Simulation summary

With r2SCAN+D3(BJ), we obtain for the Al_Se defect in β-indium(II) selenide (space group P63/mmc) (1 of 16 replaced) an a-axis lattice constant of 4.054 Å, a length of lattice vector c of 16.71 Å, an average bond length at the dopant site (3 nearest neighbors) of 2.647 Å and a lattice volume change on a per-atom basis of -0.227 %.

Calculations on the Pd_Hg defect in hexagonal mercury monoxide (1 of 12 replaced) with r2SCAN+rVV10 yield an a-axis lattice constant of 3.564 Å, a length of lattice vector c of 8.659 Å, an average bond length at the dopant site (2 nearest neighbors) of 2.016 Å and a lattice volume change on a per-atom basis of -1.982 %.

Calculations on Si substituting for Pt in A15 Mo3Pt (space group Pm-3n) (1 in 8) with r2SCAN meta-GGA yield an a-axis lattice constant of 4.973 Å, an average bond length at the dopant site (12 nearest neighbors) of 2.733 Å and a lattice volume change on a per-atom basis of -0.689 %.

With r2SCAN meta-GGA, we obtain for Ta4BaLi3O12 (space group Im-3) an a-axis lattice constant of 7.721 Å.

With r2SCAN meta-GGA, we obtain for the Fe_V defect in VTi5N3 (space group Cmmm) (1 of 4 replaced) an a-axis lattice constant of 6.964 Å, a lattice parameter b of 20.60 Å, a length of lattice vector c of 3.006 Å, an average bond length at the dopant site (3 nearest neighbors) of 2.047 Å and a lattice volume change on a per-atom basis of 0.182 %.

With GGA-PBEsol, we obtain for a film, in (100) orientation, of Co2YBGe (roughly 7 angstroms thick, using the ordered phase's crystallographic axes) an a-axis lattice constant of 3.701 Å, a lattice parameter b of 9.547 Å, a mean distance to the closest neighbouring atom of 2.165 Å and an out-of-plane distance between the outermost atoms of 5.867 Å.

Calculations on Cu2GeS2Se (space group Imm2) with r2SCAN meta-GGA yield an a-axis lattice constant of 3.829 Å, a lattice parameter b of 11.26 Å, a length of lattice vector c of 5.379 Å, a volumetric mass density of 4.907 g/cc, a mean distance to the closest neighbouring atom of 2.280 Å and a mean nearest-neighbour (NN) distance of germanium for a coordination number of 4 of 2.344 Å.

With r2SCAN meta-GGA, we obtain for Bi2Sn4P (space group R-3m) an a-axis lattice constant of 4.303 Å, a length of lattice vector c of 37.71 Å, a volumetric mass density of 7.611 g/cc, a mean distance to the closest neighbouring atom of 2.937 Å and a minimum nearest-neighbour distance of 2.851 Å.

Calculations on a Rb-for-K substitution in pyrochlore KNbO₃ (1 in 8) with HSE06 hybrid DFT yield an a-axis lattice constant of 10.57 Å, an average bond length at the dopant site (6 nearest neighbors) of 2.754 Å and a lattice volume change on a per-atom basis of 0.400 %.

With r2SCAN+rVV10, we obtain for PtSn2TaSe8 (space group P3m1) an a-axis lattice constant of 7.431 Å and a length of lattice vector c of 24.24 Å.

Calculations on the Ge_In defect in InY4S2 (space group P21/m) (1 of 4 replaced) with r2SCAN meta-GGA yield an a-axis lattice constant of 3.960 Å, a lattice parameter b of 13.44 Å, a length of lattice vector c of 6.818 Å, an average bond length at the dopant site (6 nearest neighbors) of 3.006 Å and a lattice volume change on a per-atom basis of -1.368 %.

With r2SCAN+D3(BJ), we obtain for the Br_Cl defect (site 2 of 2) in HgTi2Cl4 (space group C2/m) (dopant: Br, 6.25%) (remark: doubtful) an a-axis lattice constant of 18.46 Å.

Calculations on the Mn_Ti defect (8-fold site) in Ru3WTi4 (space group P4/mmm) (1 of 16 replaced) with r2SCAN meta-GGA yield an a-axis lattice constant of 3.072 Å, a length of lattice vector c of 12.49 Å, an average bond length at the dopant site (8 nearest neighbors) of 2.676 Å and a lattice volume change on a per-atom basis of -0.310 %.

In experiments on U2N3 (P-3m1), a = 3.69, c = 5.83 Å (hexagonal). With GGA-PBEsol, we obtain for U2N3 (space group P-3m1) an a-axis lattice constant of 3.659 Å and a length of lattice vector c of 5.668 Å.

Calculations on the Pt_Si defect (next to 4 Si and 4 Zr) in zirconium disilicide (ZrSi2) (space group C2/c) (1 of 20 replaced) with r2SCAN meta-GGA yield an a-axis lattice constant of 3.702 Å, a lattice parameter b of 14.86 Å, a length of lattice vector c of 3.668 Å, an average bond length at the dopant site (8 nearest neighbors) of 2.716 Å and a lattice volume change on a per-atom basis of 0.346 %.

With r2SCAN meta-GGA, we obtain for Ga2In2PSb3 (space group Amm2) an a-axis lattice constant of 4.345 Å, a lattice parameter b of 8.768 Å and a length of lattice vector c of 12.42 Å.